orthorhombic TiO2 (001) [Pnma, orthorhombic], 13.5 Å thick layer / Buckingham (force field) / surface energy γ: 0.7 J/m²; vs experimental value: TiO2 (rutile, P42/mnm): mean surface energy = 2.2 J/m² (surface enthalpy)